Computed values

| formula | space group | method | result |
|---|---|---|---|
| In2Rb2H3 | C2/m | r2SCAN | V/N 25.7 Å³ per atom |
| CaMg2N2 | P-3m1 | the RPA on formation and cohesion (on PBE's orbitals) | formation energy in the random phase approximation -0.93 eV/atom; atomisation energy per atom within the random phase approximation (RPA) 3.70 eV/atom |
| NiSr2LiN2 | Pmmm | r2SCAN | D_calc 4.28 g/cm3; electronic DOS g(EF) 0.22 per eV per atom |
| Mn3Tl4Cl12 | Im-3m | r2SCAN | maximum on-site magnetic moment 3.89 μB; magnetisation μ0M 0.31 T; magnitude of the spin polarisation of the Fermi-level density of states 100 %; FM stabilisation energy against the most favourable competing order 43 meV per magnetic atom |